Simulation summary

Hg2Zn3Se2S2Te (#6)
functional: DFT-PBEsol
mixing energy relative to Hg2Zn3Se4Te and Hg2Zn3S4Te in the R3m structure: 3.416 meV atom⁻¹